Simulation summary

1. Ge dangling bond back-bonded to three O atoms near the GeO₂/Ge(001) interface, depth in a-GeO₂ = 3.6 Å, relative to interface 2: HISS (remark: one site in one model; shallow levels aren't counted) thermodynamically stable charge state with the Fermi level at the Ge valence band maximum 1 e, q(EF = EC), Ge -1 e